First-principles data

Crystal	Case	Theory	Remark	Result
gaseous SbFBr2	name: dibromofluoroantimony	binary-encounter-Bethe (BEB) theory on Hartree-Fock orbitals with an ωB97M-V threshold	not checked against measurements	maximum total electron-impact ionization cross section 12.1 Å²; peak position of the electron-impact ionization cross section 67 eV
B2H6(ads) on a-HfO2, OH site density 6.7 /nm²	coverage 0.84 × 10¹⁴ cm⁻², molecular state	r²SCAN+rVV10	one small patch, and a learned potential made the glass	total Bader charge summed over the adsorbate atoms, net of nuclear charge -0.01 e; shift in the local vacuum level above the surface upon adsorption -0.01 eV
adatom of H on free-standing monolayer MoS2 (2H) under 4% biaxial tension	-	HSE06 hybrid DFT	-	favored charge state with the Fermi energy at the gap centre 1 e; most positive stable charge state 1 e; minimum stable charge state 0.00 e
a-InGaZnO (In:Ga:Zn = 3:1:1)	H atom (neighbours Zn at 1.70 Å (which has 3 O), In at 1.88 Å (5 O); nearest O at 2.49 and 2.52 Å) at interstitial H (charge -1; as H on metal; nearest metals Zn at 1.7 Å, In at 1.9 Å, Zn at 2.3 Å, In at 2.7 Å and In at 3.3 Å)	r2SCAN meta-GGA	such values missed their lab check, which had only other elements; a learned potential made the glass; usually not the lowest form at this charge; includes a lasting rearrangement of the glass	²H quadrupole coupling constant C_Q 0.055 MHz; electric field gradient asymmetry parameter 0.41